| Formula | Space group | Method | Formation energy [eV/atom] |
|---|---|---|---|
| La2YLuO6 | P21/c | DFT (PBE) | -3.54 |
| HfCoIrSi2 | Cmme | DFT (PBEsol) | -0.86 |